Computed values

PBEsol gives ordered PaAs0.5P0.5 (R-3m) a resistivity of a square wire of width 8 nm at 300 K of 30.4 μΩ cm.
HSE06 gives LuOCl (R-3m) a calculated minimum direct band gap of 6.30 eV.
r2SCAN+rVV10 predicts that CaLiN (Pnma) has a static εr of 12.0.
HSE06 with spin-orbit coupling gives Al2O4Pb (Ama2) a HSE06 lowest direct band gap minus fundamental band gap, both including spin–orbit coupling of 0.08 eV and a valley splitting at the valence band maximum (HSE06) of 1 meV.